Calculations on the PdCo (11-20) surface (R-3m) (4.0 Å thick film) with LDA yield a work function of 4.7 eV.
Calculations on the (110) surface of Ti3Mo4 (C2/m) (12.7 Å film) with GGA-PBE yield a work function of 4.3 eV.
Calculations on the ordered Sn$_{0.5}$Ge$_{0.5}$ (11-20) surface (P6$_3$/mmc) (9.7 Å thick film) with GGA-PBE yield a work function of 4.5 eV.
With GGA-PBE, we obtain for the CoTa$_2$ (101) surface (I4/mcm) (9.7 Å thick film) a work function of 4.3 eV.